Simulation summary

Crystal; System; Functional; Remark; Result
low-cristobalite SiO2 (101) facet terminated by single silanols at 4.9/nm²; "N atom (in C2H7NOSb; bonded to 2 C and Sb; accepting an H bond from O) of the adsorbed product of the step O-Sb(NMe2)2* + H2O → O-Sb(NMe2)(OH)* + HNMe2 (earlier: Sb(NMe2)3 binds at O-H and loses NMe2 as HNMe2), coverage = 0.61/nm2"; PBEsol ΔSCF on r2SCAN+rVV10 geometries; "its lab check passed, but had no case like this; the product may have lower forms; less sure, as electrons probably drifted into a level that the hole pulls down"; N 1s BE (vs. E_vac of the adsorbate-free surface, one-point calibration to experiment) 404.78 eV
bare β-Si3N4(0001); "N atom (bonded to 2 C and Sn, and to Si of the surface; one of 2 alike) of intact adsorbed Sn(NMe2)4, coverage 0.67 per nm²"; r2SCAN ΔSCF on r2SCAN+rVV10 geometries; "its lab check passed, but had no case like this; the surface is metastable, as it has a lower form"; "N 1s BE (vs. E_vac of the adsorbate-free surface, one-point calibration to experiment) 405.04 eV; ΔEB(N 1s) relative to the substrate line 2.40 eV; N 1s BE shift from the substrate line (initial-state part only) 2.47 eV; N 1s final-state shift vs. the substrate line -0.07 eV"